1. Al1 Gd3 O1(001) surface (P4/mbm, #127): RPBE RPBE ΔE$_{ads}$(*H) -0.92 eV
2. Sc4AsS3 (I4/mmm), (100) surface: r2SCAN meta-GGA r2SCAN energy change on adsorption of H$_2$ without dissociation -0.17 eV